Calculated properties

MoSi2 in #139, freestanding 0.59 nm (101) film, 6-atomic-layer slab, Si-terminated on both sides, unrelaxed spacing of 0.99 Å to the subsurface Mo layer, ordered N adlayer of 7.4 atoms/nm² on the top surface by r2SCAN meta-GGA (remark: not checked against measurements; partly reconstructed from the ideal cut; magnetic here, unlike the bulk, perhaps spuriously) => adsorption energy per N atom relative to ½ N2 (negative = bound, no ZPE) -0.70 eV
MoP in #187, freestanding 3.02 nm (0001) film, thickness 19 atomic layers, two Mo-terminated surfaces, plus an ordered top-side N adlayer, areal density 5.5 at./nm² by RPBE on rescaled r²SCAN geometries (remark: not checked against measurements) => adsorption energy per N atom relative to ½ N2 (negative = bound, no ZPE) -1.57 eV
NiSi in #62, freestanding 3 nm (010) film, 18 atomic layers thick, top surface covered by an ordered nitrogen overlayer at 3.5 atoms nm⁻² by RPBE on rescaled r²SCAN geometries (remark: not checked against measurements) => adsorption energy per N atom relative to ½ N2 (negative = bound, no ZPE) -0.60 eV